Ti8FeRh3 in P4/mmm / r2SCAN / V/N: 15 Å3/atom
KNaB2S4 in P-1 / r2SCAN+rVV10 / net magnetic moment μ: 0.0 μ_B/atom
NaAlO2 in P4_12_12 / PBEsol / net magnetic moment μ: 0.0 μ_B/atom
β-cristobalite-type GeO2 in I-42d / r2SCAN / mass density: 3.60 g/cm³ / E_coh: 4.88 eV/atom [measured: GeO2 (amorphous): density 3.63 g/cm³ (290 K); GeO2 (phase not stated): cohesive energy 340.9 kcal/mol (atomization energy per formula unit)]
Ti3Nb3Sb2 in R32 / PBE / net magnetic moment μ: 0.0 μ_B/atom
Hg4F9 in R-3m / HSE06 / computed smallest direct gap: 2.17 eV
CuZn2InSe4 in I-42m / r2SCANh / computed smallest direct gap: 1.38 eV / mass density: 5.50 g/cm³ / ΔE vs. competing phases: 5 meV per atom
VAlB in Cmcm / r2SCAN (remark: the magnetic order is undecided) / net magnetic moment μ: 0.1 μ_B/atom
SiB2O5 in C2 / PBE / computed smallest direct gap: 6.05 eV
ScAlSe3 in R3c / r2SCAN / ΔHf: -1.4 eV/atom
GeH4 in I2_13 / r2SCAN+rVV10 / mass density: 2.74 g/cm³ / ΔE vs. competing phases: 145 meV per atom / E_coh: 2.54 eV/atom
RbFeSBr2 in Pbcm / r2SCAN+rVV10 / net magnetic moment μ: 0.0 μ_B/atom
Ta2BO2 in P-3m1 / r2SCAN+rVV10 / net magnetic moment μ: 0.0 μ_B/atom
LiPO3 in I-42d / r2SCAN / mass density: 2.51 g/cm³ / ΔE vs. competing phases: 34 meV per atom / E_coh: 5.12 eV/atom [measured: LiPO3 (phase not stated): density 2.461 g/cm³]
CaGeF6 in Pna2_1 / r2SCAN / total (electronic + ionic) dielectric constant: 5
TmAgF4 in Cmcm / r2SCAN / V/N: 13 Å3/atom